Calculated properties

- NaBa2O6Cl (Fm-3m): rSCAN energy of formation -1.45 eV per atom